Formula & Case & Method & Remark & Relative Gibbs energy of the pre-reactive complex (25 °C, separated reactants as zero) [kJ/mol] & Gibbs energy of activation Δ‡G for TS1 measured from the isolated reactants (formation of the Si-O bond, 25 °C) [kJ/mol] & Gibbs energy change from the separated reactants to the first intermediate (adduct) at 25 °C [kJ/mol] & Relative Gibbs energy of TS2 (hydrogen transfer, 25 °C, separated reactants as zero) [kJ/mol] & Relative Gibbs energy of the adduct INT2 (25 °C, separated reactants as zero) [kJ/mol] & G(product complex) − G(separated reactants) at 25 °C [kJ/mol] \\
\hline
aqueous Si-N bond rupture in the Si(OSiH3)3-NHSiH3 cluster model of Si oxynitride with OH⁻ as the etching species & 3 further explicit waters, etchant at 1 mol/L, associative path & r2SCAN-D4/SMD//B3LYP-D4 & this method missed its lab check & 29.2 & 38.0 & -1.4 & 27.4 & 19.9 & -40.1 \\